First-principles data

formula	symmetry	case	method	remark	result
tetragonal Fe<sub>3</sub>Pt<sub>4</sub>Ga	P4/mmm, No. 123	-	DFT-r2SCAN	-	ΔE<sub>f</sub> -0.41 eV per atom
tetragonal HfRh<sub>4</sub>In<sub>3</sub>	P4/mmm, No. 123	-	r²SCAN+rVV10	-	calculated band gap 0.00 eV
Ti2Ni3Si	P63/mmc	(11-22) surface, no spin	DFT-PBEsol	-	surface energy per unit area 2.47 J/m2
kesterite-type copper zinc tin sulphide	-	(123) face	r²SCAN+rVV10	may be polar	surface energy per unit area 0.71 J/m2
BaSb2	P21/m	(310) surface	r²SCAN+rVV10	-	surface energy per unit area 0.62 J/m2
triclinic Fe<sub>4</sub>Ni<sub>3</sub>	P-1, No. 2	(-211) face	DFT-r2SCAN	-	surface energy per unit area 2.29 J/m2
rhombohedral ordered W<sub>0.875</sub>Mo<sub>0.125</sub>	R-3m, No. 166	(12-32) face	DFT-r2SCAN	-	electron work function 4.27 eV
orthorhombic TlBrCl	Fmm2, No. 42	-	G0W0 with spin-orbit coupling	-	calculated band gap 3.77 eV